Calculated properties

r²SCAN+U predicts that Na7Co2O6 (Cc) has an average Na Bader charge of 0.85 e, an average Co Bader charge of 1.17 e and an average O Bader charge of -1.39 e.

r²SCAN gives Zr3Ni2 (P4/mbm) an average Zr Bader charge of 1.07 e and an average Ni Bader charge of -1.61 e.

r²SCAN predicts that Ti10Ge6C (P-31m) has an average Ti Bader charge of 1.22 e, an average Ge Bader charge of -1.70 e and an average C Bader charge of -2.03 e.

r²SCAN predicts that LaGa2Ge (P4/mmm) has an average La Bader charge of 1.29 e, an average Ga Bader charge of -0.29 e and an average Ge Bader charge of -0.72 e.

r²SCAN predicts that Sr2Ag2Ge (C2/c) has an average Sr Bader charge of 1.33 e, an average Ag Bader charge of -0.73 e and an average Ge Bader charge of -1.19 e.

r²SCAN gives CaRhF6 (C2/m) an average Ca Bader charge of 1.73 e, an average Rh Bader charge of 2.08 e and an average F Bader charge of -0.63 e.

r²SCAN predicts that Sc4FeAg (C2/c) has an average Sc Bader charge of 1.18 e, an average Fe Bader charge of -2.42 e and an average Ag Bader charge of -2.30 e.

r²SCAN gives V3Cr3Si2 (Pmm2) an average V Bader charge of 0.66 e, an average Cr Bader charge of 0.14 e and an average Si Bader charge of -1.20 e.